Simulation summary

We ran HSE06 ΔSCF on r2SCAN geometries on the v_{S}–v_{W} center in tungstenite (WS2) (P6_3/mmc) (2H polytype, at the measured lattice, charge -2, atom: S with 2 W at 2.34 to 2.38 Å, 2.4 Å from the defect) (remark: such values missed their lab check, which had only other elements; the ground state's spin is unsure) and found that its S 2p core-level shift relative to the perfect crystal is -2.16 eV.

We ran HSE06 ΔSCF on r2SCAN geometries on S on O's site next to a vacancy of O in monoclinic HfO2 (P21/c) (charge -2, on the O site with 3 Hf at 2.04 to 2.14 Å, atom: S with 4 Hf at 2.39 to 2.50 Å and 6 O at 2.54 to 3.04 Å, part of the defect) (remark: such values missed their lab check, which had only other elements) and found that its ΔEB(S 2p) relative to S_O (q = 0) is -0.38 eV.